- bare amorphous InGaZnO4, surface Ga atom (bonded to 3 O, and to W of the adsorbate; 1.8 Å below the adsorbate-free surface's top heavy atom) beside intact adsorbed W(CO)6, coverage 0.86 per nm²: r2SCAN ΔSCF on r2SCAN+rVV10 geometries (remark: its lab check passed, but had no case like this; one small patch, and a learned potential made the glass; its calibration, in a metal, may not carry over; a bond of the surface opens) binding energy E_b of the gallium 2p3/2 level with respect to the vacuum level of the surface without adsorbates (calibrated to one measured line) 1123.01 eV
- clean Cu(111) surface, Ga atom (bonded to 3 C, and to 3 Cu of the surface) of intact adsorbed GaEt3, surface coverage 1.14 nm⁻²: PBEsol ΔSCF on r2SCAN+rVV10 geometries (remark: its lab check passed, but had no case like this; its calibration, in a metal, may not carry over) BE(Ga 2p3/2) relative to the Fermi edge with single-line experimental calibration 1115.49 eV
- Si(100)-(2×1), with one F on each dimer atom, Ga atom (in C4H10Ga; bonded to 2 C, and to F of the surface) of reacted GaEt3 (split into C4H10FGa (with F from the slab, with no bond to the surface) and C2H5 (on Si)), coverage 0.85 per nm²: HSE06 ΔSCF on r2SCAN+rVV10 geometries (remark: its lab check passed, but had no case like this; its calibration, in a metal, may not carry over; other products may be lower) binding energy E_b of the gallium 2p3/2 level with respect to the vacuum level of the surface without adsorbates (calibrated to one measured line) 1123.65 eV
- hydroxylated α-Al2O3(0001), with 15.3 bridging OH per nm², Ga atom (bonded to Cl, and to O of the surface) of intact adsorbed GaCl, coverage 0.73 per nm²: PBEsol ΔSCF on r2SCAN+rVV10 geometries (remark: its lab check passed, but had no case like this; partly dissociated, with a bond stretched by over 18%; its calibration, in a metal, may not carry over) binding energy E_b of the gallium 2p3/2 level with respect to the vacuum level of the surface without adsorbates (calibrated to one measured line) 1121.52 eV
- β-Ga2O3 (010) surface without adsorbates, surface Ga atom (bonded to 3 O, and to Cl of the adsorbate; 0.1 Å below the adsorbate-free surface's top heavy atom; one of 2 alike) beside the adsorbed product of the step HfCl4 → HfCl3* + Cl*, surface coverage 0.73 nm⁻²: r2SCAN ΔSCF on r2SCAN+rVV10 geometries (remark: its lab check passed, but had no case like this; the surface is metastable, as it has a lower form; its calibration, in a metal, may not carry over; the product may have lower forms) binding energy E_b of the gallium 2p3/2 level with respect to the vacuum level of the surface without adsorbates (calibrated to one measured line) 1123.76 eV
- hydroxylated α-cristobalite SiO2(101) (single silanols, 4.9 OH/nm²), Ga atom (bonded to 3 F, and to O of the surface) of intact adsorbed GaF3, surface coverage 0.61 nm⁻²: PBEsol ΔSCF on r2SCAN+rVV10 geometries (remark: its lab check passed, but had no case like this; its calibration, in a metal, may not carry over) binding energy E_b of the gallium 2p3/2 level with respect to the vacuum level of the surface without adsorbates (calibrated to one measured line) 1124.63 eV
- GaN(0001) with a 3:4 ratio of adsorbed Cl to top-layer Ga, surface Ga atom (bonded to 3 N and Cl; 2.1 Å below the surface's top heavy atom; one of 12 alike): HSE06 ΔSCF on r2SCAN+rVV10 geometries (remark: its lab check passed, but had no case like this; the slab has an unscreened polarization field; its calibration, in a metal, may not carry over) E_B(Ga 2p3/2) (E_vac = 0, calibrated to one experimental line) 1124.02 eV
- clean Ru(0001) surface, Ga atom (bonded to 3 C, and to 3 Ru of the surface) of intact adsorbed GaMe3, surface coverage 0.99 nm⁻²: PBEsol ΔSCF on r2SCAN+rVV10 geometries (remark: its lab check passed, but had no case like this; its calibration, in a metal, may not carry over; at best metastable, as a reacted form is lower) BE(Ga 2p3/2) relative to the Fermi edge with single-line experimental calibration 1116.12 eV